Simulation summary

A neutral gold vacancy in NbRuAu (Cmcm) (36-atom supercell) was studied in r2SCAN, where its electronic DOS in a window of about ±0.4 eV centered on the Fermi energy equals 0.510 states/eV per atom. Pt<sub>7</sub>Al (Fm-3m) was studied in r2SCAN+SOC, where its electronic DOS in a window of about ±0.4 eV centered on the Fermi energy equals 0.902 states/eV per atom. Within PBEsol, Cd substituting for In (6-fold site) in In3S4 (I41/amd) (1 in 12) is found to have an electronic DOS in a window of about ±0.4 eV centered on the Fermi energy of 0.277 states/eV per atom. Within PBEsol, a neutral Ga vacancy (4-fold site) in BaPtGa3 (I4mm) (25-atom cell) is found to have an electronic DOS in a window of about ±0.4 eV centered on the Fermi energy of 0.516 states/eV per atom. Within PBEsol, Li substituting for Ni in W6PtNi (P4/mmm) (1 in 4) is found to have an electronic DOS in a window of about ±0.4 eV centered on the Fermi energy of 0.749 states/eV per atom. HfTi4Al2C3 (R3m) was studied in WC, where its electronic DOS in a window of about ±0.4 eV centered on the Fermi energy equals 0.356 states/eV per atom. Within vdW-DF, IrZnGa4 (I4/mcm) is found to have an electronic DOS in a window of about ±0.4 eV centered on the Fermi energy of 0.422 states/eV per atom. Within PBEsol, a neutral tantalum vacancy (14-fold site) in a sheet of Ta<sub>2</sub>Se (54-atom supercell) is found to have an electronic DOS in a window of about ±0.4 eV centered on the Fermi energy of 0.583 states/eV per atom. Copper on the titanium site (site 2 of 2) in gamma-Ti<sub>3</sub>O<sub>5</sub> (1/12 substitution) was studied in HSE06, where its electronic DOS in a window of about ±0.4 eV centered on the Fermi energy equals 0.159 states/eV per atom. Within r2SCAN, Cl substituting for O in NiAl2O4 (I41/amd) (1 in 16) is found to have an electronic DOS in a window of about ±0.4 eV centered on the Fermi energy of 0.048 states/eV per atom, a spin polarization near the Fermi level of -99.69 %, a total spin moment m<sub>s</sub> of the cell of 7 μB and a highest spin moment of any atom of 1.677 μB. A neutral barium vacancy in Ba<sub>2</sub>Ti<sub>5</sub>O<sub>9</sub> (P4/mmm) (32-atom supercell) was studied in HSE06, where its electronic DOS in a window of about ±0.4 eV centered on the Fermi energy equals 0.225 states/eV per atom. L12 Fe3Pt (Pm-3m) was studied in HSE06, where its electronic DOS in a window of about ±0.4 eV centered on the Fermi energy equals 0.583 states/eV per atom, its spin polarization near the Fermi level equals -74.99 % and its highest spin moment of any atom equals 3.242 μB. As measured, it has an ordered moment of 2.7 μB (ordered fcc, for Fe). Within HSE06, Y<sub>2</sub>Pt<sub>3</sub>ZnGa<sub>4</sub> (P-4m2) is found to have an electronic DOS in a window of about ±0.4 eV centered on the Fermi energy of 0.418 states/eV per atom. A neutral hafnium vacancy in HfRh<sub>2</sub>Zn (P4/mmm) (32-atom supercell) was studied in r2SCAN+D3(BJ)+SOC, where its electronic DOS in a window of about ±0.4 eV centered on the Fermi energy equals 0.309 states/eV per atom. A neutral H interstitial in LaIr4B4 (P42/n) (36-atom cell) was studied in MS1, where its electronic DOS in a window of about ±0.4 eV centered on the Fermi energy equals 0.305 states/eV per atom. Carbon on the nitrogen site in TiTaN (P3m1) (1/9 substitution) was studied in r2SCAN+D3(BJ)-ATM, where its electronic DOS in a window of about ±0.4 eV centered on the Fermi energy equals 0.277 states/eV per atom.